Calculated properties

DFT-r2SCAN predicts that a Ga atom (bonded to 4 O; 3.47 Å from the defect) at an O vacancy (charge 0; the missing O was bonded to 2 Ga and 2 Zn; nearest metals Ga at 1.5 Å, Zn at 1.6 Å, Zn at 2.3 Å, Ga at 2.7 Å and Ga at 3.5 Å) in amorphous multicomponent oxide with In, Ga and Zn cations in a mole ratio of 1:3:6 (remark: such values missed their lab check; a learned potential made the glass) has a ⁷¹Ga quadrupolar coupling constant C_Q of -20.4 MHz and an EFG tensor asymmetry of 0.62. DFT-r2SCAN gives a Ga atom (bonded to 4 O; 3.60 Å from the defect) at an O vacancy with one H 3.0 Å away (charge -1; as H on metal; the missing O was bonded to 2 Ga and 2 Zn; the metals nearest to the vacant site are Ga at 1.1 Å, Ga at 1.7 Å, Zn at 2.5 Å, Ga at 3.2 Å and Zn at 3.4 Å) in amorphous Ga-Zn oxide (Ga:Zn = 2:1) (remark: such values missed their lab check; a learned potential made the glass; metals trap two of the electrons; includes a lasting rearrangement of the glass) a ⁷¹Ga quadrupolar coupling constant C_Q of 20.9 MHz and an EFG tensor asymmetry of 0.14. DFT-r2SCAN gives a Ga atom (bonded to 5 O at 1.83 to 2.22 Å) in a-Ga2O3 (defect-free, quenched sample 8) (remark: such values missed their lab check; a learned potential made the glass) a ⁷¹Ga quadrupolar coupling constant C_Q of 21.6 MHz and an EFG tensor asymmetry of 0.62. LAK on r²SCAN geometries gives a Ga atom (with a share of the trapped electrons; neighbours O at 1.91, 1.91 and 1.94 Å; nearest metal Ga at 2.49 Å; 1.78 Å from the defect) at an O vacancy holding one H (charge -1; as H on metal; the missing O was bonded to 2 Ga and 1 Zn; nearest metals Ga at 1.2 Å, Ga at 1.8 Å, Zn at 2.1 Å, Ga at 3.4 Å and Ga at 3.7 Å) in amorphous Ga-Zn mixed oxide with a molar Ga-to-Zn ratio of 1:1 (remark: such values missed their lab check; a learned potential made the glass; metals trap two of the electrons) a ⁷¹Ga quadrupolar coupling constant C_Q of -22.9 MHz and an EFG tensor asymmetry of 0.45. DFT-r2SCAN gives a Ga atom (bonded to 4 O and 1 H; to 5 O without the defect; 1.98 Å from the defect) at an O vacancy with one H 2.4 Å away (charge -1; as H on metal; the missing O was bonded to 3 Ga; the metals nearest to the vacant site are Ga at 1.4 Å, Zn at 2.0 Å, Ga at 2.3 Å, Zn at 3.0 Å and Ga at 3.2 Å) in amorphous In-Ga-Zn oxide (In:Ga:Zn = 1:2:1) (remark: such values missed their lab check; a learned potential made the glass; metals trap two of the electrons, and in HSE06 such forms are almost never as stable as charge +1) a ⁷¹Ga quadrupolar coupling constant C_Q of -20.4 MHz and an EFG tensor asymmetry of 0.76. DFT-r2SCAN gives a Ga atom (bonded to 5 O; 3.14 Å from the defect) at an O vacancy holding one H (charge -1; as H on metal; the missing O was bonded to 2 Ga and 1 Zn; nearest metals Ga at 1.3 Å, Ga at 1.7 Å, Zn at 2.1 Å, Ga at 3.0 Å and Ga at 3.5 Å) in amorphous multicomponent oxide with In, Ga and Zn cations in a mole ratio of 1:4:1 (remark: such values missed their lab check; a learned potential made the glass; metals trap two of the electrons, and in HSE06 such forms are almost never as stable as charge +1) a ⁷¹Ga quadrupolar coupling constant C_Q of 14.3 MHz and an EFG tensor asymmetry of 0.62. DFT-r2SCAN gives a Ga atom (bonded to 4 O; 3.83 Å from the defect) at an O vacancy holding one H (charge -1; as H on metal; the missing O was bonded to 3 Ga; nearest metals Ga at 1.5 Å, Ga at 1.5 Å, Ga at 1.8 Å, Ga at 3.3 Å and Ga at 3.5 Å) in amorphous Ga-Zn oxide (Ga:Zn = 5:1) (remark: such values missed their lab check; a learned potential made the glass; metals trap two of the electrons) a ⁷¹Ga quadrupolar coupling constant C_Q of -16.4 MHz and an EFG tensor asymmetry of 0.39. LAK on r²SCAN geometries gives a Ga atom (bonded to 4 O; 3.90 Å from the defect) at interstitial H (charge -1; as H on metal; nearest metals In at 1.8 Å, In at 2.1 Å, In at 3.1 Å, Ga at 3.3 Å and Ga at 3.3 Å) in amorphous In-Ga mixed oxide with a molar In-to-Ga ratio of 1:1 (remark: such values missed their lab check; a learned potential made the glass; usually not the lowest form at this charge; includes a lasting rearrangement of the glass) a ⁷¹Ga quadrupolar coupling constant C_Q of 16.3 MHz.